Calculated properties

When the reaction Si-C + CH3OH → Si-OCH3 + H-C of one molecule with one Si-C bond in SiOCN glass (H atomic fraction 11%, model stoichiometry Si40O40N18C10H14) (for one 1.91 Å bond picked to give a low-energy transition state, where C bonded to 4 Si (at 106°, 107° and 122° to the bond) is displaced from Si bonded to 1 O and 3 C) is calculated with rev-vdW-DF2 on r²SCAN+rVV10 geometries (remark: barely checked against measurements; the glass is a bond-switching model; probably about 0.2 eV too low, to judge by coupled cluster on molecules), the transition-state energy (relative to the free gas and the empty glass) is 1.20 eV and the activation barrier (from the molecule's lowest state beside the bond) is 1.74 eV. We ran HSE06-D3(BJ)//r²SCAN+rVV10 on the reaction Hf(NMe2)4 → Hf(NMe2)3* + NMe2* (dissociative adsorption) on clean SnO2(110) surface of rutile (surface cell area 1.29 nm²) (remark: r2SCAN+rVV10 missed its lab check on barriers; a higher saddle may lie on the way; charge probably enters the slab's conduction band, so it's sensitive to the k-mesh and method; its electronic state is in doubt; sensitive to the slab's thickness; the saddle covers only a later part of the step) and found that its transition-state energy (relative to the separated reactants) is -3.36 eV. We ran HSE06-D3(BJ)//r²SCAN+rVV10 on the etch step (*N)3SiF + HF(g) + NH3(g) → (*N)2SiF2 + *NH + NH3(g) (HF breaking the Si-N back bond, with NH3 as the proton's relay) on amorphous Si3N4 substrate covered with NH2 at 4.3 per nm² and NH at 4.3 per nm² (at the Si atom initially bonded to one F (1.60 Å) and three N (1.73, 1.76, 1.78 Å), 1.73 Å bond cleaved, 1.16 nm² surface cell) (remark: r2SCAN+rVV10 missed its lab check on barriers; a higher saddle may lie on the way; its edge-sharing tetrahedra may be unusually reactive; one patch of a glass that a learned potential made; one site of one small amorphous model; other bonds change too; the surface is metastable, as it has a lower form) and found that its transition-state energy (relative to the separated reactants) is -0.08 eV. When the reaction O-H* + Mn(EtCp)2 → O-Mn(EtCp)* + EtCpH (first ligand exchange) on hydroxylated alpha-Al2O3 (0001) surface with 15.3 bridging OH groups per square nanometre (surface cell area 1.37 nm²) is calculated with RPBE//r²SCAN+rVV10 (remark: r2SCAN+rVV10 missed its lab check on barriers; crowded by its periodic images; the gas's spin state is unsure), the transition-state energy (relative to the separated reactants) is 1.77 eV. When the reaction Ti-O + NH3 → Ti-NH2 + H-O of one molecule with one Ti-O bond in TiSi2O6 glass (lowest among the bonds of this kind examined) is calculated with rev-vdW-DF2 on r²SCAN+rVV10 geometries (remark: barely checked against measurements; a learned potential made the glass; probably about 0.2 eV too low, to judge by coupled cluster on molecules; the search is unsure in glasses with a metal; a higher saddle may lie on the way), the transition-state energy (relative to the free gas and the empty glass) is 0.10 eV. When the reaction Si-O + CH3OH → Si-OCH3 + H-O of one molecule with one Si-O bond in amorphous SiOC (9 at.% C, no H, modeled as Si42C10O64) (attack at the Si of one SiO4 unit, 1.63 Å bond taken as typical, leaving O shared by 2 Si with a bridging angle of 134°) is calculated with rev-vdW-DF2 on r²SCAN+rVV10 geometries (remark: barely checked against measurements; the glass is a bond-switching model; probably about 0.2 eV too low, to judge by coupled cluster on molecules), the transition-state energy (relative to the free gas and the empty glass) is 1.38 eV and the activation barrier (from the molecule's lowest state beside the bond) is 1.96 eV. We ran PBE0-D3(BJ) on r²SCAN+rVV10 geometries on the reaction Se-Se + HBr → Se-Br + H-Se of one molecule with one Se-Se bond in GeSe2 glass (typical-bond average, N = 3) (remark: barely checked against measurements; a learned potential made the glass; probably about 0.2 eV too low, to judge by coupled cluster on molecules; many such bonds gave no path; at some sites the attacked bond doesn't fully break; at some sites it includes a lasting rearrangement of the glass) and found that its transition-state energy (relative to the free gas and the empty glass) is 1.21 eV. When the reaction Nb-O + HF → Nb-F + H-O of one molecule with one Nb-O bond in Nb2O5 glass (attack at the Nb of one NbO6 unit, 2 Å bond taken as typical, leaving O shared by 2 Nb with a bridging angle of 163°) is calculated with r²SCAN+rVV10 (remark: barely checked against measurements; a learned potential made the glass; other bonds change too; probably about 0.2 eV too low, to judge by coupled cluster on molecules; the search is unsure in glasses with a metal; the attacked bond doesn't fully break), the transition-state energy (relative to the free gas and the empty glass) is 0.20 eV. We ran r²SCAN on r²SCAN+rVV10 geometries on the reaction Mg-O + HF → Mg-F + H-O of one molecule with one Mg-O bond in amorphous MgAl2O4 (lowest found in a search over such bonds) (remark: barely checked against measurements; a learned potential made the glass; probably about 0.2 eV too low, to judge by coupled cluster on molecules; the search is unsure in glasses with a metal; the molecule may have easier ways to react; the attacked bond doesn't fully break) and found that its transition-state energy (relative to the free gas and the empty glass) is -0.31 eV. We ran rev-vdW-DF2 on r²SCAN+rVV10 geometries on the reaction Si-O + HCl → Si-Cl + H-O of one molecule with one Si-O bond in compacted SiO2 glass (typical-bond average, N = 3) (remark: barely checked against measurements; the glass is a bond-switching model; probably about 0.2 eV too low, to judge by coupled cluster on molecules; at some sites the attacked bond doesn't fully break) and found that its transition-state energy (relative to the free gas and the empty glass) is 2.34 eV and its activation barrier (from the molecule's lowest state beside the bond) is 1.16 eV. When the reaction Ta-N + CH3OH → Ta-OCH3 + H-N of one molecule with one Ta-N bond in Ta3N5 glass (site: one bond selected for low TS energy, length: 2.11 Å, attacked Ta neighbours: 6 N, leaving N neighbours: 4 Ta, angles to the bond at N: 95°, 119°, 148°) is calculated with PBE0-D3(BJ) on r²SCAN+rVV10 geometries (remark: barely checked against measurements; a learned potential made the glass; other bonds change too; probably about 0.2 eV too low, to judge by coupled cluster on molecules; the search is unsure in glasses with a metal; the attacked bond doesn't fully break), the transition-state energy (relative to the free gas and the empty glass) is 0.90 eV and the activation barrier (from the molecule's lowest state beside the bond) is 0.64 eV. We ran PBE0-D3(BJ) on r²SCAN+rVV10 geometries on the reaction Si-Si + CH3OH → Si-OCH3 + H-Si of one molecule with one Si-Si bond in a-Si:H with 10 at.% H (H12Si108 model) (attack on Si with 4 Si neighbours at one 2.47 Å bond chosen for a low-lying transition state, the departing Si having 4 Si neighbours at 102°, 104° and 135° to the bond) (remark: barely checked against measurements; a learned potential made the glass; other bonds change too; some cells of the glass have a lower form; probably about 0.2 eV too low, to judge by coupled cluster on molecules; the highest of 3 saddles) and found that its transition-state energy (relative to the free gas and the empty glass) is 0.45 eV.